DFT results

* LuPd2 [I4/mmm]: TPSS (remark: doubtful) mean Fermi velocity ⟨vF⟩ 3.964 10⁵ m/s
* nickeline (nickel monoarsenide) [P63/mmc]: revTPSS (remark: doubtful) mean Fermi velocity ⟨vF⟩ 5.440 10⁵ m/s
* Ru2PtNi [P3m1], -1.5% biaxial strain in the (0001) plane: DFT-r2SCAN mean Fermi velocity ⟨vF⟩ 3.364 10⁵ m/s, energy difference ΔE with respect to the unstrained lattice 10.32 meV per atom, mean in-plane stress σ∥ (positive = tensile) -8.319 GPa
* trigonal InGaNSb [P3m1], (0001)-plane biaxial strain: +1%: DFT (LDA) (remark: doubtful) mean Fermi velocity ⟨vF⟩ 4.115 10⁵ m/s
* hexagonal close-packed nickel, at 4.5 GPa: DFT (LDA) (remark: doubtful) mean Fermi velocity ⟨vF⟩ 2.056 10⁵ m/s
* hexagonal zirconium(III) nitride [P63/mmc], -1% [0001] uniaxial strain: DFT-r2SCAN (remark: doubtful) mean Fermi velocity ⟨vF⟩ 4.685 10⁵ m/s
* simple cubic elemental tin: DFT-PBE mean Fermi velocity ⟨vF⟩ 13.07 10⁵ m/s, G_Hill 12.90 GPa, Young's modulus (Voigt–Reuss–Hill average) 35.30 GPa, single-crystal elastic constant C11 103.8 GPa, single-crystal elastic constant C12 15.05 GPa, single-crystal elastic constant C44 3.70 GPa; vs expt.: Sn (I41/amd): shear modulus 19 GPa (single crystal), Young's modulus 44.3 GPa (298 K, commercially pure)
* rhombohedral PtCoOSe [R3m], +1.5% [1-100] uniaxial strain: DFT-r2SCAN mean Fermi velocity ⟨vF⟩ 4.273 10⁵ m/s
* ZnCuO2 [P4mm], on the lattice of ZnSnO2: DFT-PBEsol mean Fermi velocity ⟨vF⟩ 4.953 10⁵ m/s
* CsCl-type MgPd: DFT-PBE (remark: doubtful) mean Fermi velocity ⟨vF⟩ 6.164 10⁵ m/s
* MgSnSb2 [R3m]: DFT (LDA) mean Fermi velocity ⟨vF⟩ 3.603 10⁵ m/s
* BaSc2Zr [P-6m2], on the lattice of BaY2Zr: DFT-PBEsol (remark: doubtful) mean Fermi velocity ⟨vF⟩ 1.948 10⁵ m/s
* trigonal AgGaOS [P3m1]: DFT-PBE (remark: doubtful) mean Fermi velocity ⟨vF⟩ 2.612 10⁵ m/s
* rhombohedral AuGaTe2 [R3m]: DFT-r2SCAN (remark: doubtful) mean Fermi velocity ⟨vF⟩ 4.166 10⁵ m/s
* cubic TmCd [Pm-3m], same cell size and shape as TmZn: RPBE mean Fermi velocity ⟨vF⟩ 0.907 10⁵ m/s, degree of spin polarisation around EF -86.87 %, maximum spin magnetic moment on a single atom 1.390 μ_B
* cubic ordered Cd0.75Zn0.25 [Pm-3m]: DFT-PBEsol (remark: doubtful) mean Fermi velocity ⟨vF⟩ 12.91 10⁵ m/s
* hexagonal HgAl3 [P-6m2]: DFT-PBEsol (remark: doubtful) mean Fermi velocity ⟨vF⟩ 10.68 10⁵ m/s
* cubic Li2CdPb [Fm-3m]: DFT-r2SCAN (remark: doubtful) mean Fermi velocity ⟨vF⟩ 10.70 10⁵ m/s
* hexagonal close-packed elemental magnesium, (11-20)-plane biaxial strain: -3.6%: rVV10 (remark: doubtful) mean Fermi velocity ⟨vF⟩ 9.759 10⁵ m/s, energy difference ΔE with respect to the unstrained lattice 12.63 meV per atom
* hexagonal manganese monotelluride [P63/mmc], at 1 GPa: DFT-PBEsol mean Fermi velocity ⟨vF⟩ 3.211 10⁵ m/s, maximum spin magnetic moment on a single atom 3.658 μ_B; vs expt.: MnTe (NiAs type, P63/mmc) at ambient pressure: ordered moment 5 μB (for Mn)
* rhombohedral NiAg [R-3m], same cell size and shape as NiCu: vdW-DF2 mean Fermi velocity ⟨vF⟩ 3.728 10⁵ m/s, maximum spin magnetic moment on a single atom 0.157 μ_B
* cubic Au3Cd [Pm-3m], at 12 GPa: DFT-PBE (remark: doubtful) mean Fermi velocity ⟨vF⟩ 11.19 10⁵ m/s
* EuGe2-type barium silicide, strained +3% in shear between [11-20] and [0001]: PBE+D3 (remark: doubtful) mean Fermi velocity ⟨vF⟩ 5.798 10⁵ m/s
* BaAs2 [P6/mmm], on the lattice of BaSi2: TPSS (remark: doubtful) mean Fermi velocity ⟨vF⟩ 7.047 10⁵ m/s
* Ca3Pb [Pm-3m], -0.8% uniaxial strain along [001]: DFT-PBE mean Fermi velocity ⟨vF⟩ 2.430 10⁵ m/s, energy difference ΔE with respect to the unstrained lattice 0.224 meV per atom, uniaxial tensile stress (negative in compression) -0.328 GPa
* WC-type vanadium(III) nitride: DFT-PBEsol mean Fermi velocity ⟨vF⟩ 2.502 10⁵ m/s
* hexagonal LiIr [P-6m2]: rev-vdW-DF2 (remark: doubtful) mean Fermi velocity ⟨vF⟩ 4.943 10⁵ m/s
* cubic PtAg3 [Pm-3m]: WC mean Fermi velocity ⟨vF⟩ 8.153 10⁵ m/s
* orthorhombic NbTiSiGe [Pmmm], same cell size and shape as ZrTiSiGe: DFT-PBEsol (remark: doubtful) mean Fermi velocity ⟨vF⟩ 4.211 10⁵ m/s
* rock-salt AgF [Fm-3m], +2.4% uniaxial strain along [001]: DFT (LDA) mean Fermi velocity ⟨vF⟩ 2.423 10⁵ m/s, energy difference ΔE with respect to the unstrained lattice 0.407 meV per atom, uniaxial tensile stress (negative in compression) 0.784 GPa
* trigonal CuIn [P-3m1]: DFT-PBEsol (remark: doubtful) mean Fermi velocity ⟨vF⟩ 9.507 10⁵ m/s
* tetragonal AuZr2 [I4/mmm], same cell size and shape as CuZr2: DFT-PBEsol mean Fermi velocity ⟨vF⟩ 4.728 10⁵ m/s